Computed values

Pt2Ag3Au4 (C2/m) was studied in DFT-r2SCAN, where its interband ε2 at 0.5 eV equals 75, its interband ε2 at 0.75 eV equals 43, its interband ε2 at 1 eV equals 34, its interband ε2 at 1.25 eV equals 24, its interband ε2 at 1.5 eV equals 20 and its interband ε2 at 2 eV equals 15. Within DFT-r2SCAN, fcc Fe (Fm-3m) is found to have an interband ε2 at 3 eV of 13 and an interband ε2 at 5 eV of 5.0.